First-principles data

We ran optB88-vdW on the (100) surface of PdTi2Ge2 (space group P4/mbm) (12.8 Å film) and found that its electron work function is 3.59 eV.
We ran r²SCAN on a neutral missing Cu atom (next to 2 Cu and 10 Ni) in Ni8Cu3 (space group C2/m) (33-atom simulation cell, Ni-rich chemical potentials) and found that its defect formation energy is 1.67 eV.
We ran PBEsol on neutral antisite Sb on the Pd sublattice (next to 2 Mg, 7 Pd and 3 Sb) in MgPd4Sb (space group C2/m) (calculated in a cell of 36 atoms) and found that its density of states within about 0.4 eV of the Fermi energy is 0.383 states/eV per atom.
We ran v2-sregTM on the (110) surface of Mg3RhCu2 (space group P4/mmm) (6.6 Å film) and found that its electron work function is 4.14 eV.
We ran PBEsol on HfGa2 (space group Cmmm) and found that its density of states within about 0.2 eV of the Fermi energy is 0.310 states/eV per atom.
When Cs2Hg2Br2ICl3 (space group Pm) is calculated with PBEsol (remark: doubtful: the cell and its end members may not have kept one structure), the formation energy referenced to the P21/m phases of CsHgBrI2 and CsHgBrCl2 is -0.270 meV per atom.
When ScNiCu (space group I4mm) is calculated with PET-OMat-S (machine-learned potential), the formation energy is -0.31 eV per atom.
We ran PBEsol on WNi4 (space group C2/m) and found that its bulk modulus is 230 GPa.
When a neutral Au vacancy (site 5 of 5) in PtAu15 (space group P-6m2) (32-atom cell, Pt-rich) is calculated with BEEF-vdW (remark: doubtful: it includes the strain energy of another functional's geometry), the defect formation energy is 0.19 eV.
When Pb substituting for Ag (next to 1 Ag, 1 In and 7 La) in La3Ag3In (space group P-1) (1 in 12) is calculated with r2SCAN+SOC, the density of states within about 0.4 eV of the Fermi energy is 1.008 states/eV per atom.
We ran LDA on the (100) surface plane of Cs3Rb2I5 (space group C2/m) (15.3 Å thick) and found that its theoretical energy band gap is 2.73 eV.
When the (001) surface plane of Ta2Nb9 (space group C2/m) (6.2 Å thick) is calculated with HSE06 (remark: doubtful: it includes the strain energy of another functional's geometry), the γ_surf is 2.72 J m⁻².
We ran r2SCAN+D3(BJ) on VSn3Se8 (space group P-3m1) and found that its density of states within about 0.4 eV of the Fermi energy is 0.529 states/eV per atom, its spin polarization around the Fermi energy is 39.76 % and its maximum spin magnetic moment on a single atom is 1.531 μB.
We ran optB88-vdW on the (100) surface plane of Sc3GeN (space group P4/mbm) (12.2 Å thick) and found that its density of states within about 0.2 eV of the Fermi energy is 1.013 states/eV per atom.
When MoTlOCl4 (space group C2) is calculated with HSE12s, the maximum spin magnetic moment on a single atom is 0.507 μB.
When neutral antisite Hg on the S sublattice (site 1 of 4) in HgZn5S4Se2 (space group P1) (calculated in a cell of 24 atoms) is calculated with r²SCAN, the mean outward relaxation of the nearest neighbours around the defect is 0.177 Å and the maximum host-atom displacement Δr_max is 0.522 Å.
When a substitutional Ni impurity at the Ag site in RbAgHgSe2 (space group C2/m) (1 out of 6) is calculated with HSE06 (remark: doubtful), the theoretical maximum gap around the Fermi energy is 0.723 eV.
When a substitutional Nb impurity at the In site in Bi2Te3-type In2Te3 (1 out of 14) is calculated with BEEF-vdW, the density of states within about 0.4 eV of the Fermi energy is 0.315 states/eV per atom.
We ran rev-vdW-DF2 on a neutral missing Pt atom in Ti2RhPtCu2Al2 (space group P-4m2) (calculated in a cell of 32 atoms) and found that its density of states within about 0.4 eV of the Fermi energy is 0.622 states/eV per atom.
When the (001) surface plane of ScPdP (space group Pnma) (11.2 Å thick) is calculated with LDA (remark: doubtful: it includes the strain energy of another functional's geometry), the γ_surf is 2.22 J m⁻².
When Ba2Sr2Ga12AlIn3 (space group I4mm) is calculated with r²SCAN, the density is 5.884 g/cm³, the avg. NN distance r_NN is 2.822 Å, the lattice parameter along the a axis is 6.507 Å, the unit cell dimension c is 22.11 Å, the average distance from Al to its 5 nearest neighbors is 2.620 Å and the average distance from In to its 5 nearest neighbors is 2.775 Å.
We ran PBEsol on the (100) surface of PdAu2In (space group I-4m2) (10.3 Å film) and found that its theoretical energy band gap is 0.00 eV.
We ran r2SCAN+rVV10 on a sheet of MgSnSi2O6 (space group R3) (3 layers) (remark: doubtful) and found that its EA is 0.75 eV.
When the (100) surface plane of RbHS (space group Cmcm) (12.2 Å thick) is calculated with r2SCAN+D4 (remark: doubtful: it includes the strain energy of another functional's geometry), the γ_surf is 0.22 J m⁻².